First-principles data

[PBEsol] NaPSe₃ (C2/m), (0 1 0) surface, 15.3 Å thin film: IP = 4.39 eV